First-principles data

Compound & Case & Method & Remark & Base-10 logarithm of the ratio of uptake rates on H-passivated Si versus SiO$_2$ at 400 °C & Base-10 logarithm of the ratio of uptake rates on H-passivated Si versus SiO$_2$ at 500 °C & Base-10 logarithm of the ratio of uptake rates on H-passivated Si versus SiO$_2$ at 600 °C \\
\hline
(2×1)-reconstructed Si(100) with each dimer atom capped by a single H compared with amorphous SiO$_2$ bearing 4.1 OH/nm² & initial uptake of Si2H6 with no inhibitor, precursor partial pressure 10 Pa & transition-state theory on r2SCAN+rVV10 (no better than guessing on published processes) & this method missed its lab check on sticking probabilities; first steps on ideal surfaces, not a film's selectivity; one patch of a glass that a learned potential made; the slab has a lower form; this approach missed its lab check on selectivity & -5.2 & -4.3 & -3.6 \\